First-principles data

hexagonal WC in P-6m2, Si substituting for C, 25% Si
functional: r2SCAN
density of states within about 0.4 eV of the Fermi level: 0.230 states/eV per atom

Al₇As₃P₂Sb₂ in R3m, P_Sb× (site 2 of 2), 56-atom simulation cell
functional: r2SCAN
mean outward shift of the defect site's first shell of neighbours: -0.194 Å
largest shift of a host atom: 0.272 Å

Sr2Cu3O5 in Cmmm, (100) surface, 3.9 Å film
functional: PBEsol+DMFT
calculated band gap: 1.8 eV

CaGaIn₆ in P4/mmm, v_In× (site 1 of 2), 32-atom simulation cell
functional: r2SCAN
mean outward shift of the defect site's first shell of neighbours: -0.070 Å
largest shift of a host atom: 0.381 Å

AlN₆Sc₅ in P3̄m1, Y_Sc (site 3 of 3), 1 in every 20 substituted
functional: RS-DDH
calculated widest gap near the Fermi level: 0.904 eV
calculated gap between filled and empty levels: 0.904 eV

GeTh₂ in I4/mcm, (101) surface plane, 4.6-Å-thick slab
functional: HSE06
density of states within about 0.2 eV of the Fermi level: 0.695 states/eV per atom

SiTa in P2₁3, (001) surface plane, 7.5-Å-thick slab
functional: BEEF-vdW
density of states within about 0.2 eV of the Fermi level: 0.507 states/eV per atom

plutonium triiodide in Cmcm, sheet, layer count 2
functional: LDA+U
ionization potential: 6.0 eV

Al₃Mn₄Ta in P4/mmm, (110) surface plane, 10.6-Å-thick slab
functional: r2SCAN
magnetic moment: 1.4 μB/atom

BiNiSn₆ in C2/m
functional: HISS
calculated band gap: 0.0 eV

MgS₂SeZn₂ in Imm2
functional: BEEF-vdW
remark: doubtful: it includes the strain energy of another functional's geometry
formation energy: -1.0 eV/atom

Fe4Al3Si in P4/mmm, Ge substituting for Al (14-fold site), 1 in 12
functional: r2SCAN
density of states within about 0.4 eV of the Fermi level: 0.726 states/eV per atom
spin polarisation near the Fermi level: -43.72 %
net spin moment of the cell: 6.533 μB
largest spin moment on one atom: 1.075 μB

Ag₃AuS₂ in C2/c, Oᵢ×, 24-atom simulation cell
functional: HSE06
calculated widest gap near the Fermi level: 1.705 eV
calculated gap between filled and empty levels: 1.705 eV

As₃BrHg₂ in C2/c, Zn_Hg, 1 in every 12 substituted
functional: HSE06
remark: doubtful: it includes the strain energy of another functional's geometry
substitution energy: -0.5 eV

Fe7InN2 in Fm-3m
functional: HSE06
density of states within about 0.4 eV of the Fermi level: 0.255 states/eV per atom
spin polarisation near the Fermi level: -40.04 %
largest spin moment on one atom: 3.140 μB

Ba4Zn2In in R-3m
functional: PBEsol
formation energy: -0.2 eV/atom

Bi₃Ca₂In₂, (001) film, ~10 Å slab cut parallel to the {0001} planes of the hexagonal parent structure
functional: LDA
density of states within about 0.2 eV of the Fermi level: 0.481 states/eV per atom

C₇Si₆Sn in R3, Cᵢ×, vs. pure elements, 28 atoms/cell
functional: MACE-MPA-0 (machine-learned potential)
formation energy: 3.8 eV

InGaAlAs3 in P3m1, (11-20) surface, 8.2 Å film
functional: r2SCAN
ionization potential: 5.3 eV

FeSi₂Zr₂ in P4/mbm, (100) surface plane, 6.1-Å-thick slab
functional: r2SCAN+rVV10
density of states within about 0.2 eV of the Fermi level: 0.769 states/eV per atom

Li3RuO4 in P2/c, F substituting for O (next to 5 Li and 1 Ru), 1 in 16
functional: GW (G0W0@r2SCAN)
calculated widest gap near the Fermi level: 1.759 eV
calculated gap between filled and empty levels: 1.759 eV

Ag₄La₅ in C2/m
functional: r2SCAN
formation energy: -0.2 eV/atom

NbTa₂W₄ in Cm, v_W× (site 3 of 4), 28-atom simulation cell
functional: r2SCAN+D3(BJ)
density of states within about 0.4 eV of the Fermi level: 0.707 states/eV per atom

Ga3PAs2 in Cc, (010) surface, 11.8 Å film
functional: PBEsol
surface energy: 0.8 J/m2